Simulation summary

formula	symmetry	case	method	remark	result
LaRhSiN	P4/nmm	-	r²SCAN	-	cell volume per atom 16.4 Å³ per atom
Mo2SSe2Te	No. 187	phosphorus atom occupying a sulfur lattice site, dopant: P, 25%	LDA	-	computed electronic gap between occupied and empty levels 0.000 eV
SiC	Cm	-	GFN1-xTB (tight binding)	-	D(E) averaged from about 0.4 eV below to about 0.4 eV above EF 0.105 states/eV per atom
Nb2RuCo3	No. 194	(10-10) facet, film thickness 12.4 Å	HSE	doubtful	E_vac − EF 3.97 eV
TiRu3Al2	No. 65	-	OFR2	-	D(E) averaged from about 0.2 eV below to about 0.2 eV above EF 0.692 states/eV per atom
In2AlN3	No. 8	neutral indium-site vacancy (site 3 of 4), 36-atom simulation cell	r²SCAN	-	computed largest Eg near the Fermi energy 0.288 eV; computed electronic gap between occupied and empty levels 0.288 eV
ordered InP0.5Sb0.5	No. 8	(010) facet, film thickness 6.6 Å	GGA-PBEsol	-	valence band maximum below the vacuum level 4.91 eV
Ag5Ga4	I4/mmm	(110) surface, 14.0 Å film	AM05	doubtful: it includes the strain energy of another functional's geometry	surface formation energy 0.64 J m⁻²